According to DFT (r2SCAN), a silicon–aluminum defect pair (Si(N)–Al(Si)) in beta-Si3N4 (charge state +4, Cs symmetry) has a smallest bond length r(Al–N) at the defect centre of 1.818 angstrom and a total magnetic moment (spin contribution) of 0 μB.